First-principles data

Within PBEsol, Bi₂O₆U [#164] (+3% biaxial strain in the (0001) plane, other dimensions held) is found to have a conduction-band effective mass of 4.58 mₑ.